According to SevenNet-l3i5 (machine-learned potential), Cs3Al2GaBi3H3 (R3) has a formation energy of -0.29 eV per atom.
According to AM05, RbNaLiAsCl6 (R3) (remark: doubtful: it includes the strain energy of another functional's geometry) has a formation energy of -1.36 eV per atom.
According to HSE06, Ti6W3Co2Ni (Cmmm) (remark: doubtful: a missing or small moment may come from starting with too little spin, or none) has a formation energy of -0.06 eV per atom.
At the HSE06 level, wolframite-type gallium tantalate (P2/c) shows a formation energy of -2.53 eV per atom.
At the HSE06 level, ordered CdS0.75Se0.25 (Pmmm) shows a formation energy of -0.60 eV per atom.
At the LDA level, BaGa2B2O7 (R32) (remark: doubtful: it includes the strain energy of another functional's geometry) shows a formation energy of -2.59 eV per atom.
According to SevenNet-l3i5 (machine-learned potential), W2MoSiC4 (P3m1) has a formation energy of 0.31 eV per atom.
According to vdW-DF2, Hf5Zr2N7 (I4/mmm) has a formation energy of -1.68 eV per atom.
According to rVV10, a 2D sheet of KSnFI2 (P21/m) (1 ML) has a formation energy of -1.65 eV per atom.
According to PBEsol, Cu7Ag (P-6m2) has a formation energy of 0.06 eV per atom.
At the r2SCAN+SOC level, TiPdAl (P63/mmc) (remark: doubtful: it includes the strain energy of another functional's geometry) shows a formation energy of -0.70 eV per atom.
According to HSE06, Ca2C2At (C2/c) (remark: doubtful: it includes the strain energy of another functional's geometry) has a formation energy of -0.60 eV per atom.
At the vdW-DF-C09 level, a sheet of CdSnSeTe (R3m) (1 layer) (remark: doubtful: it includes the strain energy of another functional's geometry) shows a formation energy of -0.08 eV per atom.
At the PBEsol level, BaAuSn (Imm2) shows a formation energy of -0.76 eV per atom.
According to r²SCAN, Zr5SeS3 (Cm) has a formation energy of -1.41 eV per atom.
According to rVV10, InBiS (C2/m) has a formation energy of -0.37 eV per atom.
According to HSE06, MgAuIn (F-43m) (remark: doubtful: it includes the strain energy of another functional's geometry) has a formation energy of -0.42 eV per atom.
At the HSE06 level, V3CoNi2 (P4/mmm) (remark: doubtful: it includes the strain energy of another functional's geometry) shows a formation energy of -0.02 eV per atom.
At the PBEsol level, Fr3IrF6 (Fm-3m) shows a formation energy of -2.19 eV per atom.
At the PBEsol level, Cu4Cd2TiSnSe4Te4 (Amm2) shows a formation energy of -0.31 eV per atom.
According to r²SCAN, Y4CuZn2Ga (R-3m) has a formation energy of -0.43 eV per atom.
At the SevenNet-l3i5 (machine-learned potential) level, ZrSn2Se6 (P-31m) (remark: doubtful: it includes the strain energy of another functional's geometry) shows a formation energy of -0.66 eV per atom.
At the r²SCAN level, Hf5Ru4Ni (P4/mmm) shows a formation energy of -0.75 eV per atom.
At the r2SCAN-L level, Co5Pd2 (C2/m) (remark: doubtful: it includes the strain energy of another functional's geometry) shows a formation energy of 0.07 eV per atom.